Calculated properties

crystal	symmetry	case	functional	remark	result
amorphous SiO2 surface with an OH density of 4.1 nm⁻²	-	reaction O-H* + MoO2Cl2 → O-MoO2Cl* + HCl at a full inhibitor layer of pivalic acid (bound by tBuCOOH + OH* → C5H9O2* + H2O; 2.8 per nm²), lateral cell area: 1.45 nm²	HSE06-D3(BJ)//r²SCAN+rVV10	not checked against measurements; one patch of a glass that a learned potential made; the slab has a lower form	transition-state energy (relative to the separated reactants) 0.02 eV; activation barrier (from the adsorbed state) 0.72 eV; reaction energy (from the separated reactants to the adsorbed products) -0.19 eV; reaction energy (from the separated reactants to the separated products) -0.33 eV
gas-phase reaction Rh(MeCp)(chd) + H2 → RhH(chd) + MeCpH	-	chd: 1,3-cyclohexadiene	PBE0-D3(BJ)	not checked against measurements; the saddle lies below the separated products; oxidative addition wasn't searched	activation enthalpy at 298 K (one step, from separated reactants) 158.0 kJ/mol; activation entropy at 298 K and 1 bar (one step, from separated reactants) -107 J/(mol K)
the gas-phase reaction GeMe3(nPr) → GeHMe3 + propene	-	-	PBE0-D3(BJ)	-	magnitude of the transition state's imaginary frequency 860 cm-1; C-H distance in the transition state (breaking bond) 1.694 Å; Ge-C distance in the transition state (breaking bond) 2.398 Å; Ge-H distance in the transition state (forming bond) 1.757 Å
AlMe3 adsorbed on θ-TaN(0001), with a full layer of NH in the places of the next N	-	molecular adsorption, coverage 1.12 nm⁻²	vdW-DF2	not checked against measurements; an idealized termination	adsorption energy (against half a free Al2Me6 molecule) -0.15 eV
aqueous conversion of [Co(C2H3N4)(H2O)5]⁺ (octahedral, quartet, ligand bound by 1 ring N) to [Co(C2H4N4)(OH)(H2O)4]⁺ (octahedral, quartet, ligand bound by 1 ring N, protonated at ring N)	-	balanced by liquid water; ligand, in any protonation state: 3-amino-1,2,4-triazole	LC-ωPBE-D3(BJ)/SMD//B3LYP-D4 with no outer waters	not checked against measurements	standard Gibbs energy change at 25 °C 3.7 kJ/mol
zb-AlN:Hf with Hf on 12.5% of cation sites and compensating cation vacancies on 4.17%	-	fully relaxed, single Al40Hf6N48 SQS	HSE06 on r²SCAN+rVV10 geometries	not checked against measurements	highest filled level relative to the wurtzite phase's (aligned at the anions) 0.22 eV; lowest empty level relative to the wurtzite phase's (aligned at the anions) -0.92 eV
amorphous SiOₓ with x = 1.75 (modelled as Si40O70)	-	reaction Si-O + NH3 → Si-NH2 + H-O of one molecule with one Si-O bond, at one 1.63 Å bond picked as typical, with the attacked Si bonded to 3 O and 1 Si, and the leaving O to 2 Si at an angle of 144° to the bond, with the molecule beside it, before it reacts	r²SCAN+rVV10	the glass is a bond-switching model	Bader charge of the attacked Si 2.58 e; Bader charge of the leaving O -1.64 e; Bader charge of the molecule's N -1.20 e; Bader charge of the transferred H 0.40 e
AlN(10-10), with one F on each top Al and one H on each top N, after replacing 3.2 N per nm² by 3 F each	-	reaction N(surface) + 3 HF(g) → 3 F(surface) + NH3(g), lateral cell area of 0.93 nm²	RPBE//r²SCAN+rVV10	not checked against measurements; a rebuilt layer, which a real surface needn't reach	mean reaction energy (from zero up to this coverage) -2.11 eV; mean reaction energy (from 2.2 per nm² up to this coverage) -2.93 eV
polar orthorhombic (Pca21) Hf0.5Zr0.5O2 with La on 12.5% of the cation sites and compensating vacancies on 3.12% of the O sites	-	(111) film at 0% biaxial strain, one quasi-random Hf14Zr14La4O62 cell, single domain, axis 1 the long one and 3 along the polarization as counted from fluorite	PBEsol	not checked against measurements; functionals disagree widely	piezoelectric constant d33,f of a clamped film (along its normal) -1.85 pm/V
IGZO	P2/m, monoclinic	Zn_Ga-H_i pair, Ga and Zn ordered in rows, charge 0, Cs symmetry, local vibrational mode: the 3rd highest of 3, a bend or wag of H across its bond to O	r2SCAN	-	isotope shift of the harmonic wavenumber (¹⁸O in place of ¹⁶O at an O 0.97 Å from the defect's H) -1.8 cm-1
zinc oxide	-	Ag_Zn-H_i pair, charge 0, Cs symmetry, local vibrational mode: the 2nd highest of 4, a bend or wag of H across its bond to O	r2SCAN	-	share of the mode's kinetic energy (on the defect's H) 0.91; share of the mode's kinetic energy (on an O 0.98 Å from the defect's H) 0.06; angle of the motion from the c axis (for the defect's H) 16 degrees
6-layer stack of BN in Ab Bc Ca Ab Bc Ca stacking	-	stacking order: bottom → top, anions: uppercase	HSE06 on r²SCAN+rVV10 geometries	not checked against measurements	valence band maximum relative to the vacuum above (at K) -6.043 eV; share of the valence band maximum on layer 1 from the bottom 100 %; share of the valence band maximum on layer 2 from the bottom 0.00 %; share of the valence band maximum on layer 3 from the bottom 0.00 %; share of the valence band maximum on layer 4 from the bottom 0.00 %; share of the valence band maximum on layer 5 from the bottom 0.00 %
free-standing α-Al2O3(10-10) thin film (corundum, R-3c, 8 cation layers)	-	indexed on a 4.8 × 4.8 × 13.0 Å cell, 2×1 cell, bare, doped with 2 Mg for Al and 1 O vacancy per 123 Å² cell, dopants in the outermost cation layer	r²SCAN on r²SCAN+rVV10 geometries	not checked against measurements	solution energy (taking up rock-salt MgO and giving off corundum) 0.044 eV per Mg; change on doping in the vacuum-level step (face near the dopants minus far face) -0.79 eV
HfO2 in the centrosymmetric, antipolar orthorhombic Pbca structure	-	pinned to the (111) surface mesh of the polar phase at 0% biaxial strain, own lowest-energy film orientation	r²SCAN+rVV10	not checked against measurements	energy relative to the polar Pca21 film -19.1 meV per formula unit
amorphous multicomponent oxide with In, Ga and Zn cations in a mole ratio of 10:1:1	-	O atom (bonded to 3 In and 1 Ga; 3.88 Å from the defect) at an O vacancy holding two H (charge 0; as two H on metals; the missing O was bonded to 4 In; nearest metals In at 2.1 Å, In at 2.2 Å, In at 2.3 Å, In at 2.3 Å and In at 3.4 Å)	r2SCAN	such values missed their lab check; a learned potential made the glass	quadrupole coupling C_Q of ¹⁷O -2.77 MHz; field-gradient asymmetry η 0.25
gas-phase reaction GaMe2(CH2SiMe3) → GaMe2 + CH2SiMe3	-	-	CCSD(T)//PBE0-D3(BJ)	not checked against measurements	bond dissociation enthalpy at 298 K 327.9 kJ/mol
gas-phase electron-impact dissociative ionization e + RhO(OH)2 → RhO(OH)⁺ + OH + 2e	-	-	ωB97M-V//ωB97X-D3(BJ)	not checked against measurements	thermochemical threshold energy at 0 K 12.26 eV
amorphous SiO_x network with stoichiometry x = 1.5 (represented by Si44O66)	-	one H2O molecule, guest stationary in the most stable position of one cell, its centre 2.69 Å from the nearest atom of the empty glass, nearest guest–host pair H–O at 1.88 Å	r²SCAN+rVV10	the glass is a bond-switching model	harmonic wavenumber of the guest with the glass held still (7th highest mode) 230 cm-1; harmonic wavenumber of the guest with the glass held still (8th highest mode) 130 cm-1; harmonic wavenumber of the guest with the glass held still (9th highest mode) 100 cm-1
OSG network (SiCOH) of composition Si22C22O33H66 with as many CH3 groups as silicon atoms	-	one He atom, bottleneck of one cell, d(center–nearest atom) = 1.73 Å in the unperturbed host, guest–host d_min = 2.23 Å for He···H	r²SCAN+rVV10	not checked against measurements; the glass is a bond-switching model	barrier to permeation (highest point of the easiest path through the glass, relative to the free gas) 0.07 eV; barrier to diffusion (highest point of the easiest path through the glass, relative to the lowest site) 0.10 eV; zero-point correction to the barrier to permeation 0.02 eV
gas-phase reaction GeEt4 → GeEt3 + Et	-	-	ωB97M(2)//PBE0-D3(BJ)	-	bond dissociation enthalpy at 298 K 327.3 kJ/mol
clean (100)-oriented TiN surface	-	C atom (bonded to 2 H, O and C) of intact adsorbed SiMe3(OEt), adsorption density 0.86 nm⁻²	r²SCAN+rVV10	-	shortest bond length C-H 1.09 Å; longest bond length C-H 1.10 Å; bond length C-O 1.44 Å; bond length C-C 1.51 Å; height above the adsorbate-free surface's top heavy atom 2.9 Å
wurtzite GaN with La on 8.33% of the cation sites	-	(0001) film at +3% biaxial strain, one quasi-random Ga44La4N48 cell, uniform polarization reversal through the layered hexagonal structure	r2SCAN	the same calculation in r2SCAN+rVV10 missed its lab check; real films switch at far lower fields	intrinsic coercive field from the path's steepest slope (forward) 32.7 MV/cm; intrinsic coercive field from the path's steepest slope (backward) 32.6 MV/cm
AlO* → Al* + O* on Mo(111)	-	-	RPBE//rev-vdW-DF2	the barrier may be too low, as DFT didn't follow the whole path	activation barrier from the adsorbed reactant 0.49 eV
amorphous InZnO_x (In/Zn = 1/5)	-	12 O atoms (those within 4 Å of the defect) at an O vacancy (charge +2; the missing O was bonded to 2 In and 2 Zn; nearest metals In at 1.8 Å, Zn at 2.2 Å, Zn at 2.5 Å, In at 2.9 Å and Zn at 3.2 Å)	r2SCAN	not checked against measurements; a learned potential made the glass; without the cell's charged background, about 0.2 eV higher per unit of positive charge	mean initial-state O 1s binding-energy shift (relative to the same atoms without the defect) 0.02 eV
individual Cu adatom at the Ru(0001) B-step with triangular microfacets	-	-	PBEsol	-	energy at the step's foot relative to the terrace -0.572 eV
perovskite SrTiO3 with 1 Bi for Sr and 1 Li for Sr in 4 formula units	-	lowest arrangement found, stress-free, space group Pm	PBEsol	not checked against measurements	lowest zone-center optical phonon (20-atom cell, no LO-TO splitting) 82 cm-1; highest zone-center optical phonon (20-atom cell, no LO-TO splitting) 810 cm-1
amorphous Al2O3 surface with an OH density of 7.2 nm⁻²	-	reaction [C5H7O2]* + Mo(C6H6)2 → [C5H7O2]Mo(C6H6)* + C6H6 at a full inhibitor layer of acetylacetone (enol) (bound by Hacac + OH* → C5H7O2* + H2O; 3.6 per nm²), less one molecule per cell,, lateral cell area: 1.11 nm²	optB88-vdW//r²SCAN+rVV10	not checked against measurements; a lower path may exist; a structure isn't fully relaxed; an unconfirmed saddle; one patch of a glass that a learned potential made; the slab has a lower form	transition-state energy (relative to the separated reactants) 1.45 eV
layer of O adatoms on Si-terminated IrSi (011) (axes b < a < c)	-	simulation cell of 1.57 nm² in the surface plane	rev-vdW-DF2	lies above a mixture of thinner and denser layers in rev-vdW-DF2	work function (2.5 per nm²) 5.76 eV; mean Bader charge per adsorbate (2.5 per nm²) -1.27 e
Ge-doped monoclinic ZrO2 (P21/c) with 12.5% of the cations substituted and the dopants clustered on neighboring sites	-	Zr28Ge4O64 supercell, zero stress	LDA	-	mean static permittivity (at fixed strain) 19.8; lowest principal static permittivity (at fixed strain) 16.8; middle principal static permittivity (at fixed strain) 20.3; highest principal static permittivity (at fixed strain) 22.3
the gas-phase dissociation Si(O)Me → SiO + CH3	-	-	r²SCAN-D4//ωB97X-D3(BJ)	not checked against measurements	bond dissociation energy at 0 K 1.10 eV
CN(ads) → C(ads) + N(ads) on Cu(111)	-	-	harmonic transition-state theory on r²SCAN+rVV10//rev-vdW-DF2	the same calculation in rev-vdW-DF2 missed its lab check on barriers; the surface itself rearranges; a lower minimum than the products' lies just after the saddle	log10 of the backward rate constant in s⁻¹ (300 °C, per site at unit coverages) 8.1
silicon	-	Zn_Si-F_i pair, charge 0, spin 1/2, about Cs symmetry, nucleus: F with 1 Si at 1.65 Å and 1 Zn at 2.07 Å, part of the defect, 2.89 Å from the atom with the most spin	DD-PBE0 on HSE06 geometries	-	isotropic ¹⁹F hyperfine coupling a 47.0 MHz; axial ¹⁹F hyperfine coupling b (A∥ = a + 2b) 10.5 MHz; net spin on the atom (in its Voronoi cell) 0.017 electrons